Computed values

DFT-PBEsol predicts that Na3ClBr2 (space group P-3m1) has a V/N of 24.6 Å³/atom.